First-principles data

- ThSn2 (space group Cmcm, No. 63): r²SCAN unscreened Drude plasma energy 3.06 eV, minimum unscreened plasma energy over polarizations 2.16 eV, lowest plasmon frequency 13.98 eV, solar absorptance of an opaque sample 41 %, luminous transmittance T_lum for a 10 nm thin film 23 %, width of the hyperbolic region 0.00 eV
- MnRu2 (space group Cmcm): r²SCAN (ρλ)_max (worst transport axis) 16.1 ×10⁻¹⁶ Ω m²
- CaSe2 (space group Pa-3, No. 205): r2SCAN+rVV10 density of states effective mass for electrons 7.9 m0, conduction band effective density of states N_c at 300 K 5.6e+20 per cm³, energy separation to the next conduction band 0.00 eV, hole effective mass m_h* 1.2 m0, hole density-of-states effective mass 6.9 m0, valence-band effective DOS at 300 K 4.6e+20 per cm³
- Cs2Ge2Se5 (space group C2/c, No. 15): r2SCAN+rVV10 occupation n_5p per Cs atom 6.0, band center ε_5p − E_VBM of occupied Cs states -7.69 eV, occupation n_4s per Ge atom 1.3, band center ε_4s − E_VBM of occupied Ge states -9.47 eV, occupation n_4p per Ge atom 2.3, occupation n_4p per Se atom 4.6
- Rb2SiAs2 (space group Ibam, No. 72): r2SCAN+rVV10 band center ε_4p − E_VBM of occupied As states -2.16 eV
- LaPt4In (space group Cmmm, No. 65): r²SCAN volume per atom 20 Å³/atom
- Ag2InAl (space group Pmm2, No. 25): r²SCAN ε_2^inter(0.5 eV) 55, ε_2^inter(0.75 eV) 72, ε_2^inter(1 eV) 56, ε_2^inter(1.25 eV) 38, ε_2^inter(1.5 eV) 29, ε_2^inter(2 eV) 21
- Mg8Rh2Zn (space group C2/m, No. 12): r²SCAN CIELAB lightness L* 85, redness (a*) -1, CIE 1976 b* coordinate 1, chroma C* 2
- La2CoCu3Ge4 (space group P-4m2): r²SCAN volume scaling exponent of the magnetic moment 0.81, bulk modulus B 100 GPa
- RbSbCl4 (space group P2_1/c, No. 14): r2SCAN+rVV10 band center ε_3p − E_VBM of occupied Cl states -1.71 eV
- Hf2AuB2 (space group Cmmm, No. 65): r²SCAN CIELAB lightness L* 68, redness (a*) 5, CIE 1976 b* coordinate 2, chroma C* 5
- MgCu4Zn8 (space group I4/mmm): r²SCAN volume per atom 14 Å³/atom
- L12 LuPt3 (space group Pm-3m): r²SCAN V_zz at the Lu nucleus 0.00 ×10²¹ V/m²
- La2HBr3 (space group C2/m, No. 12): r2SCAN+rVV10 volume per atom 28 Å³/atom
- Ba3NpTi2O9 (space group P-3m1, No. 164): r²SCAN density of states effective mass for electrons 3.0 m0, conduction band effective density of states N_c at 300 K 1.3e+20 per cm³, energy distance to the next-lowest conduction band with the same spin orientation 0.00 eV, hole effective mass m_h* 11 m0, hole density-of-states effective mass 14 m0, valence-band effective DOS at 300 K 1.3e+21 per cm³
- Cu2OF2 (space group Ibam, No. 72): r2SCAN+U convex hull distance ΔE_hull 212 meV/atom, volumetric mass density 5.38 g/cm3